According to hybrid DFT (HSE06), BaGa2Ge2 (space group I4/mmm) (remark: doubtful: it includes the strain energy of another functional's geometry) has a formation energy of -0.36 eV/atom.

According to SevenNet-0 (machine-learned potential), the (110) surface of Ti3Co5Al2 (space group P4/mmm) (8.2 Å film) has a specific surface energy of 1.50 J/m2.